First-principles data

[r2SCAN ΔSCF on r2SCAN+rVV10 geometries] a-Si₃N₄ surface at coverages of 4.3 nm⁻² for NH₂ and 4.3 nm⁻² for NH, B atom (in B2H6; bonded to 3 H, and to N of the surface) of reacted B2H6 (rearranged), surface coverage 0.86 nm⁻² (remark: its lab check passed, but had no case like this; one small patch, and a learned potential made the glass; the surface is metastable, as it has a lower form; other products may be lower): boron 1s ionisation energy referred to the adsorbate-free surface's vacuum level after calibration against a single measured line = 193.35 eV
[RPBE//r2SCAN+rVV10] bare platinum(111), reaction HfCp2Cl2 → Hf(C5H5)Cl2* + C5H5* (HfCp2Cl2 = dichlorobis(cyclopentadienyl)hafnium), A = 1.07 nm² per cell (remark: r2SCAN+rVV10 missed its lab check on barriers; its electronic state is in doubt; the saddle covers only part of the step; the saddle may be that of another motion): E_TS − E(separated reactants) = 1.24 eV
[scalar-relativistic LDA] an isolated pair of neutral Lu and Au atoms, lowest electronic state found, head-on collision, by centre-of-mass energy (remark: not checked against measurements): r_min at 1000 eV = 0.763 Å, r_min at 3000 eV = 0.580 Å
[r2SCAN on r2SCAN+rVV10 geometries] amorphous SiOCN containing 11 atomic percent hydrogen (modeled as Si₄₀O₄₀N₁₈C₁₀H₁₄), one CO2 molecule, site of lowest insertion energy in one supercell, nearest atom of the unperturbed glass 2.66 Å from its center, tightest contact O–H 2.09 Å (remark: not checked against measurements; the glass is a bond-switching model; for the intact gas, which may also react with the glass): solution energy E_sol (gas-phase reference, negative = bound) = -0.16 eV
[scalar-relativistic PBE0] an isolated pair of neutral B and Xe atoms, lowest electronic state found, spin-unrestricted (remark: unlike r2SCAN's): net number of unpaired electrons at 1.6 Å = 1
[one-shot HSE06 on r2SCAN+rVV10 orbitals and geometries] a free-standing (01-12) film of 6 cation layers cut from α (corundum, R-3c) Al2O3, indexed on a 4.8 × 4.8 × 13.0 Å cell, bare (remark: not checked against measurements; the k-mesh can miss a band edge): EA (bulk band edge, mean of both faces) = -0.10 eV
[DFT (r2SCAN)] RuAl (CsCl prototype), Σ5 (210)[001] symmetric tilt GB, Cl on Ru site, solute on the Ru site 0.2 Å away from the interface plane, boundary area of 1.19 nm² per solute atom (remark: not checked against measurements): impurity segregation energy with respect to a substitutional lattice site in bulk RuAl (negative if bound) = -0.22 eV
[rev-vdW-DF2] substrate-free 1L 2H-MoS₂ with one O adatom: charge state with the lowest formation energy at midgap E_F = 0.00 e
[PBE0-D3(BJ)//ωB97X-D3(BJ)] gas-phase dissociative ionization e⁻ + RuCpEt(CO) → RuEt(CO)⁺ (rearranged) + Cp + 2 e⁻ (remark: not checked against measurements; a ground state's spin is unsure): E_th (thermochemical, 0 K) = 11.04 eV
[ωB97X-D3(BJ)] reactant complex of the gas-phase reaction Si(CH3)3(N(CH3)2) + Si(OOH)(OSiH3)3 → Si(CH3)3(OOSi(OSiH3)3) + HN(CH3)2, singlet; second reactant: a molecular model of a hydroperoxide; surface modeled: silica: S_rel (298 K, 1 bar, separated reactants as zero) = -208.0 J/(mol K), Hirshfeld partial charge summed over the first reactant's atoms = 0.14 e
[PBEsol ΔSCF on r2SCAN+rVV10 geometries] bare Mo(110), C atom (in C6H6N; bonded to H and 2 C, and to Mo of the surface; C-C 1.43 to 1.46 Å, C-surface Mo 2.25 Å; one of 2 alike) of the adsorbed product of the step aniline → NHPh* + H* (aniline dissociates at a bond to H), coverage 0.89 per nm² (remark: its lab check passed, but had no case like this; the product may have lower forms): E_B(C 1s) (E_F = 0, calibrated to one experimental line) = 284.06 eV
[CCSD(T)//ωB97X-D3(BJ)] gas-phase dissociative ionization e⁻ + SiMe(OMe)3 → SiMe(OMe)2⁺ + OCH3 + 2 e⁻ (remark: not checked against measurements): E_th (thermochemical, 0 K) = 11.26 eV
[transition-state theory with Eckart tunneling on ωB97M-V//ωB97X-D3(BJ)] gas-phase reaction RuO4 + Si(OOH)(OSiH3)3 → RuO3(OOSi(OSiH3)3)(OH), second reactant: a molecular model of a hydroperoxide; surface modeled: silica (remark: not checked against measurements): log10(k_∞/cm³ molecule⁻¹ s⁻¹) at 100 °C = -29.8, log10(k_∞/cm³ molecule⁻¹ s⁻¹) at 200 °C = -26.8, log10(k_∞/cm³ molecule⁻¹ s⁻¹) at 300 °C = -24.9, log10(k_∞/cm³ molecule⁻¹ s⁻¹) at 400 °C = -23.5
[LC-ωPBE-D3(BJ)/SMD//B3LYP-D4] aqueous reaction Ti(OH)₃-OSi(OH)₃ + HF (Ti–O cleavage, Ti silicate cluster model), extra explicit waters: 3, etchant: 1 M, path: new group binds to the metal first (remark: this method missed its lab check; the metal has fewer neighbors than in many solids, so may react far more easily than its film; the metal may hold too few waters; ωB97M-V's barriers on metals are below measured ones; forms with a further bridge, which can be much lower, were left out): Gibbs free energy barrier at 25 °C (largest rise from the reactants or any preceding minimum) = 33.3 kJ/mol, base-10 logarithm of the per-bond Eyring rate in s⁻¹ at 25 °C and an etchant concentration of 1 mol L⁻¹ = 7.0
[rev-vdW-DF2] *CH₃N(CH₂)CH₃ → *CH₃N(CH)CH₃ + *H over W(110) (remark: this method missed its lab check): transition-state energy relative to the adsorbed reactant = 0.51 eV
[LAK on r2SCAN geometries] amorphous InGaZnO₄ with a low mass density of 4.75 g cm⁻³, O atom (bonded to 1 In, 1 Ga and 1 Zn; to 2 In, 1 Ga and 1 Zn without the defect; 2.85 Å from the defect) at an O vacancy (charge +2; the missing O was bonded to 1 In, 1 Ga and 2 Zn; nearest metals Zn at 2.0 Å, Ga at 2.1 Å, Zn at 2.1 Å, In at 2.9 Å and Zn at 3.1 Å) (remark: such values missed their lab check; a learned potential made the glass): ¹⁷O quadrupolar coupling constant C_Q = 4.51 MHz